Calculated properties

We ran AM05 on Sc5RuAl4 in P4/mmm (remark: doubtful: it includes the strain energy of another functional's geometry) and found that its formation energy per atom is -0.50 eV/atom.

When HfSnSe4 in P2/m is calculated with DFT-PBEsol (remark: doubtful: it includes the strain energy of another functional's geometry), the formation energy per atom is -0.78 eV/atom.

When WC-type ZrSe is calculated with SevenNet-0 (machine-learned potential), the formation energy per atom is -1.20 eV/atom.

We ran DFT (LDA) on Ti6PdIn in Pm-3 and found that its formation energy per atom is -0.30 eV/atom.

We ran DFT-PBEsol on ordered ScTe0.5Se0.5 in R3m and found that its formation energy per atom is -1.48 eV/atom.

We ran DFT-PBEsol on TiCuAg in P63/mmc and found that its formation energy per atom is -0.02 eV/atom.

When Au2ZnGe in Fm-3m is calculated with rev-vdW-DF2, the formation energy per atom is 0.01 eV/atom.

When V3GaC2 in P63/mmc is calculated with PET-OMAD-S (machine-learned potential), the formation energy per atom is -0.59 eV/atom.